Computed values

Formula, Symmetry, System, Theory, Result, lab value
CrHfCN, P4/mmm, on the lattice of TiHfCN, DFT (PBE), net magnetic moment 0.59 μB/atom, -
Pb2SnHfO6, P4/mmm, -, PBE0, computed band gap 4.32 eV, -
rock-salt CsCl, Fm-3m, +1% uniaxial strain along [110], DFT (PBEsol), "energy relative to the unstrained cell 0.151 meV/atom; uniaxial stress, positive in tension 0.123 GPa", -
Pb2TiTaO6, P4/mmm, -0.5% uniaxial strain along [100], SevenNet-l3i5 (machine-learned potential), volume 13.2 Å³/atom, -
γ-Si3N4, Fd-3m, -, DFT (r2SCAN), computed band gap 4.03 eV, band gap = 4.8 eV (c (cubic))
PdZr3Ni2Si3, P3m1, -, SevenNet-0 (machine-learned potential), elastic constant C44 35.77 GPa; Poisson's ratio (Hill average) 0.428; longitudinal speed of sound in a polycrystal 5.199 km/s; transverse speed of sound in a polycrystal 1.844 km/s; elastic Debye temperature 239.2 K, -
TiWN, Cm, -, DFT (r2SCAN), lattice constant a 5.121 Å; lattice constant b 8.888 Å; lattice constant c 4.778 Å; density 11.26 g/cm³; mean distance to the nearest neighbour 2.077 Å; β of the conventional cell 90.24 °, -
CaCdAsCl, P-6m2, -, DFT (PBEsol), volume 27.9 Å³/atom, -
Mg2STe, P63mc, -, hybrid DFT (HSE06), computed smallest direct gap 2.377 eV, -
Hf2Zr3TaN6, P3m1, -4.5% biaxial strain in the (0001) plane, DFT (r2SCAN), "density of states within about 0.4 eV of the Fermi level 0.309 states/eV per atom; energy relative to the unstrained cell 99.12 meV/atom; mean in-plane stress, positive in tension -32.24 GPa", -
wurtzite ZnS, P63mc, +1.6% uniaxial strain along [11-20], DFT (PBEsol), lowest optical phonon at the zone centre (negative if imaginary) 68.30 cm⁻¹, -
TiTaNbN3, Imm2, -, DFT (PBEsol), longest distance from Ti to its first shell of neighbours 2.164 Å, -